Computed values

With DFT (r2SCAN), we obtain for Ca2CdS4Zn (space group I-42m) a density of 3.04 g/cm³, an energy above competing phases of 213 meV/atom and a cohesive energy of 3.77 eV/atom.

Experimentally, Co (fcc, Fm-3m) has a cohesive energy of 440 kJ/mol (heat of atomization at 298 K). Experimentally, Co (β, Fm-3m) has a density of 8.7 g/cm³ (293 K). Calculations on fcc Co (non-spin-polarized) with DFT (r2SCAN) yield a density of 9.85 g/cm³, a cohesive energy of 4.23 eV/atom and a states at Fermi level of 1.856 per eV per atom.

With DFT (r2SCAN), we obtain for GeIn2S4 (space group C2/m) a density of 4.56 g/cm³ and an energy above competing phases of 76 meV/atom.

With r2SCAN+rVV10, we obtain for Cu2HgS2SnTe2 (space group C2) a density of 6.33 g/cm³, an energy above competing phases of 53 meV/atom and a cohesive energy of 3.21 eV/atom.

Calculations on AlBiCdTe (space group R3m) with DFT (r2SCAN) yield a density of 5.89 g/cm³, an energy above competing phases of 2 meV/atom and a cohesive energy of 2.59 eV/atom.

With r2SCAN+rVV10, we obtain for Bi8Te7 (space group P-3m1) a density of 8.13 g/cm³, an energy above competing phases of 5 meV/atom, a cohesive energy of 2.74 eV/atom and a states at Fermi level of 0.02 per eV per atom.

With r2SCAN+rVV10, we obtain for BaCdF4 (space group Cmc21) a density of 5.45 g/cm³, an energy above competing phases of 40 meV/atom and a cohesive energy of 4.52 eV/atom.

Calculations on InSTe (space group P21/c) with r2SCAN+rVV10 yield a density of 5.50 g/cm³, an energy above competing phases of 58 meV/atom and a cohesive energy of 3.24 eV/atom.

Calculations on Au3BiSr2 (space group Fmmm) with DFT (r2SCAN) yield a density of 9.72 g/cm³, an energy above competing phases of 34 meV/atom, a cohesive energy of 3.48 eV/atom and a states at Fermi level of 0.30 per eV per atom.

Calculations on Cd7Li5 (space group C2/m) with DFT (r2SCAN) yield a density of 6.09 g/cm³, an energy above competing phases of 27 meV/atom, a cohesive energy of 1.50 eV/atom and a states at Fermi level of 0.25 per eV per atom.

With DFT (r2SCAN), we obtain for Ta4Ti (space group R-3m) a density of 14.38 g/cm³, an energy above competing phases of 54 meV/atom, a cohesive energy of 7.21 eV/atom and a states at Fermi level of 1.43 per eV per atom.

Calculations on ErInO3 (space group P63cm) with hybrid DFT (HSE06) yield a density of 8.02 g/cm³ and an energy above competing phases of 11 meV/atom.

In the lab, LiNbO3 (point group 3m, R3c) shows a density of 4.7 g/cm³ (single crystal). With DFT (r2SCAN), we obtain for ilmenite-type LiNbO3 (space group R-3) a density of 4.41 g/cm³, an energy above competing phases of 31 meV/atom and a cohesive energy of 6.07 eV/atom.

With DFT (r2SCAN), we obtain for palmierite-type Ba3Nb2O8 (space group R-3m) a density of 5.32 g/cm³, an energy above competing phases of 24 meV/atom and a cohesive energy of 6.37 eV/atom.

With optB86b-vdW, we obtain for BiFSe2Sr (space group P4/nmm) a density of 6.25 g/cm³ and an energy above competing phases of 18 meV/atom.

With hybrid DFT (HSE06), we obtain for B2InO6Tm (space group R-3) a density of 6.10 g/cm³ and an energy above competing phases of 16 meV/atom.